Calculated properties

LC-ωPBE-D3(BJ)/SMD//B3LYP-D4 with no outer waters predicts that the aqueous conversion of [Zr(C2H3O3)(OH)(H2O)5]²⁺ (dodecahedral, singlet, ligand bound by 1 alcohol OH and 1 carboxyl O, protonated at coordinated alcohol O) to [Zr(C2H2O3)(H2O)6]²⁺ (dodecahedral, singlet, ligand bound by 1 alcohol O and 1 carboxyl O) (balanced by liquid water; ligand, in any protonation state: glycolate) (remark: not checked against measurements) has a standard Gibbs energy change at 25 °C of -5.8 kJ/mol.

PBEsol on r2SCAN geometries gives a primary knock-on oxygen atom in hafnium oxide (monoclinic baddeleyite, a < b < c, β = 99°, 3-fold coordinated by Hf, 192-atom cell at 0 K, recoil about 3° off [-100] and 59° from the nearest bond direction, path passing 1.0 Å from the Hf atom 3.4 Å ahead, single trajectory at 42.8 eV recoil energy) (remark: not checked against measurements) an energy stored in the relaxed damage of 4.70 eV.

HSE06-D3(BJ)//r2SCAN+rVV10 gives the etch step *OH + *OH → *O + H2O(g) (H2O forming from OH and a neighbouring OH; once the site has reacted with 2 HBr) on adsorbate-free bixbyite Y2O3(111) (A_cell = 1.94 nm²) (remark: not checked against measurements; a better way to the gas may need less; the initial surface may have a lower form; the saddle may be that of another motion) an overall barrier (largest rise from any state to a later one, desorption included) of 3.45 eV.

r2SCAN+rVV10//rev-vdW-DF2 predicts that HCHO* → HCO* + H* on acac-precovered Mo(110) (2.3 acac/nm²) (1.75 nm² cell, acac: acetylacetonate) (remark: the same calculation in rev-vdW-DF2 missed its lab check on clean surfaces' barriers; the layer has a lower arrangement that the search missed; the clean surface's cell may differ in width) has an energy of the transition state less that on the clean surface, both relative to the gas of 0.31 eV.

DLPNO-CCSD(T)/CBS//B3LYP-D4 plus ωB97M-V/SMD solvation predicts that the aqueous oxidation of the Si-H bond of SiH2(OH)-H by H2O2 (3 further explicit waters, etchant at 1 mol/L, an alternative to the lowest path found, multistep oxidation) (remark: this method missed its lab check) has a Gibbs energy barrier at 25 °C (largest rise from the reactants or any minimum reached first) of 125.5 kJ/mol.

r2SCAN molecular dynamics gives one impact of a neutral 25 eV Ar atom on tetragonal α-cristobalite SiO2(101) with a surface OCH3 coverage of 4.9 per nm² (incident along the normal, on a line that passes 2.00 Å from H 1.9 Å above the top and 1.51 Å from H 0.6 Å above the top, slab at 0 K) (remark: one trajectory, not a mean) a greatest depth of the Ar (below the host's highest atom, negative above it) of 4.81 Å, a closest approach of the projectile to any C atom of 2.51 Å, a closest approach of the projectile to any H atom of 1.79 Å, a closest approach of the projectile to any O atom of 1.96 Å and a closest approach of the projectile to any Si atom of 1.92 Å.

PBE0-D3(BJ)/SMD//B3LYP-D4 gives Si–O bond cleavage in Si(OH)3-OGe(OH)3 (a cluster model of SiGe oxide) by H3PO4 and H3O⁺ in aqueous solution (with 3 extra waters treated explicitly, 1 mol L⁻¹ preassembled etchant, via an associative path other than the lowest path identified) (remark: this method missed its lab check) a Gibbs energy barrier at 25 °C (largest rise from the reactants or any minimum reached first) of 58.1 kJ/mol.

optB88-vdW//rev-vdW-DF2 gives the reaction Ni(CH2CHCH2)2* → Ni(CH2CHCH2)* + CH2CHCH2* on Ni-terminated δ-Ni2Si(100) (axes b < a < c) precovered with 4.8 I per nm² (1.05 nm² cell) (remark: the same calculation in rev-vdW-DF2 missed its lab check on clean surfaces' barriers; close to its periodic image, so may depend on the cell's size; the layer rearranges into a higher form than its reference, and a lower one may exist) an activation barrier from the adsorbed reactant of 0.55 eV.

CCSD(T)//ωB97X-D3(BJ) predicts that the gas-phase protolysis ZrCl3I + HI → ZrCl2I2 + HCl (remark: the same calculation in ωB97M-V missed its lab check on activation energies; its basis overbinds saddles with such heavy atoms, so the barrier is probably too low) has an activation enthalpy at 298 K (from separated reactants, singlet path) of 31.6 kJ/mol.

DFT-LDA gives polar orthorhombic (Pca21) Hf0.75Zr0.25O2 with Ge on 6.25% of the cation sites (σ = 0, Hf23Zr7Ge2O64 SQS (one configuration), monodomain, direction 1 = longest axis, direction 3 = +P defined from the fluorite structure) (remark: not checked against measurements) a piezoelectric constant d33,f of a clamped film (along c) of -4.29 pm/V.

r2SCAN meta-GGA predicts that an O atom (bonded to 1 In and 3 Ga at 1.94 to 2.23 Å) in amorphous oxide of In and Ga in the atomic ratio 1:2 (quenched, defect-free, sample ID 3) (remark: such values missed their lab check; a learned potential made the glass) has a quadrupole coupling C_Q of ¹⁷O of 1.45 MHz and a field-gradient asymmetry η of 0.77.

r2SCAN molecular dynamics gives the recoil ejection of Ga(OH2) from the surface of initially clean a-InGaZnO4 carrying 12.0 HCl per square nanometre (Ga(OH2) with 4 Ga-O bonds to the surface given 20.41 eV of translational energy straight out along the normal, its Ga starting 6.90 Å under the highest atom, single run in a 1.16 nm² cell at 0 K) (remark: may be off, as the trajectory didn't conserve energy well; a learned potential made the glass) an angle of its flight from the normal (as the GaCl(OH)2 comes clear) of 9 degrees, a kinetic energy of its lateral motion (as the GaCl(OH)2 comes clear) of 0.18 eV, a kinetic energy of its rotation and vibration (as the GaCl(OH)2 comes clear) of 2.35 eV, a kinetic energy of the slab (as the GaCl(OH)2 comes clear) of 2.61 eV and a largest displacement in the slab (as the GaCl(OH)2 comes clear) of 5.96 Å.

ωB97M-V/SMD//B3LYP-D4 with 12 explicit outer waters predicts that the aqueous equilibrium [LaF2(H2O)6]⁺ ⇌ [LaF2(OH)(H2O)4] + H2O + H⁺ (remark: this method missed its lab check; the method's mean absolute error on like measurements is 1.6 log units) has a pKa at 25 °C of 12.3 and a standard Gibbs energy of reaction at 25 °C of 70.1 kJ/mol.

ωB97M-V//ωB97X-D3(BJ) gives the gas-phase oxidative addition of NH3 to Mo(CH2CHCHCH2)2 to form MoH(CH2CHCHCH2)2(NH2) (remark: this method missed its lab check on activation energies) an activation enthalpy at 298 K (from separated reactants, singlet path) of 18.5 kJ/mol.

RPBE//rev-vdW-DF2 gives the reaction AlClI2* → AlClI* + I* on Al-terminated Ni2Al3(10-11) (remark: this method puts whole depositions too far uphill) a reaction energy (each species adsorbed separately) of -0.21 eV.

r2SCAN+rVV10 gives the etch step (*Ge)2GeCl2 + Cl(g) → (*Ge)GeCl3 + *Ge• (Cl• breaking the Ge-Ge back bond; once the site has reacted with 1 HCl) on Ge(111), with one H on each top Ge atom (1.25 nm² cell) (remark: its electronic state is in doubt; without the halogen atom's spin-orbit coupling) a zero-point correction to the transition-state energy (relative to the separated reactants) of 0.01 eV and a zero-point correction to the reaction energy (from the separated reactants to the product) of 0.01 eV.

binary-encounter-Bethe (BEB) theory on G0W0 levels//ωB97X-D3(BJ) predicts that gaseous BHMe2 (name: dimethylborane) (remark: not checked against measurements) has a total electron-impact ionization cross section at 12 eV of 0.0632 Å², a total electron-impact ionization cross section at 15 eV of 0.817 Å², a total electron-impact ionization cross section at 20 eV of 2.99 Å², a total electron-impact ionization cross section at 30 eV of 6.05 Å², a total electron-impact ionization cross section at 50 eV of 8.40 Å² and a total electron-impact ionization cross section at 70 eV of 8.82 Å².

DD-PBE0 on HSE06 geometries predicts that the Ge–Ge complex (Ge(Al)–Ge(Al)) in w-aluminum nitride (q = +1, S = 1/2, approximate Cs symmetry) (remark: this charge is never the stable one) has a net spin on all the Al atoms of 0.10 electrons, a net spin on all the Ge atoms of 0.32 electrons and a net spin on all the N atoms of 0.58 electrons.

r2SCAN+rVV10 gives a single Ni adatom at an A step (with a square microfacet) of Hf(0001) (remark: this method missed its lab check on barriers; the program warned about an electronic state; the slab's magnetism may be an artefact) a hopping barrier on the upper terrace of 0.261 eV, a Ehrlich-Schwoebel barrier by a hop (descent saddle less terrace saddle) of 1.029 eV and a Ehrlich-Schwoebel barrier by exchange (descent saddle less terrace saddle) of 0.469 eV.

DFT (PBEsol) predicts that Ag at the Cu/α-Al2O3 coincidence phase boundary, (111) plane of Cu against the O-terminated (0001) plane of α-Al2O3 (area per solute 0.72 nm², supercell with 13:4 surface cells, rotation angle 13.9°, in-plane strains in Al2O3 of -4.2% and -4.2%) (remark: the same calculation in r2SCAN missed its lab check; an idealized interface, with no sites tried inside the Al2O3; the conductor would break within itself first; the fracture surfaces are metastable; the bare oxygen-rich face may have a lower form) has a Rice-Wang change in the work of separation per solute atom (negative if embrittling) (solute on the Cu fracture surface) of -0.83 eV.

ωB97X-D3(BJ) gives the reactant complex of the gas-phase abstraction Cu(iPr-amd) + NH2 → Cu(CH3CH(CH3)NC(CH3)NC(CH3)CH3) + NH3 (doublet; iPr-amd: N,N'-diisopropylacetamidinate) a net spin population on the first reactant's atoms of 0.71.

PW6B95-D3(BJ)//ωB97X-D3(BJ) gives the gas-phase protolysis NiCp2 + CH3SH → Ni(CH3S)Cp + CpH (remark: the same calculation in ωB97M-V missed its lab check on transition metals' reaction enthalpies) a reaction enthalpy at 298 K of 69.8 kJ/mol.

HSE06-D3(BJ) on r2SCAN+rVV10 geometries gives a bilayer of ZrSSe (Se-Zr-S from the bottom) on GaSe in AbbA CbA stacking (sites lettered from the bottom, anions in capitals, strained to a common lattice) (remark: not checked against measurements; sensitive to the layer spacing, which this method didn't relax) an energy relative to AbbA BaC stacking of -25.57 meV per unit cell.

rev-vdW-DF2 predicts that the reaction CHNH* → HCN* + H* on Pt(111) (remark: not checked against measurements) has a reaction energy (each species adsorbed separately) of 0.52 eV.